Formula & Space group & Method & Excess enthalpy over a mechanical mixture of F-43m ZnTe and F-43m ZnSe [meV/atom] \\
\hline
tetragonal Zn2TeSe & P-4m2, tetragonal & SevenNet-0 (machine-learned potential) & 20.25 \\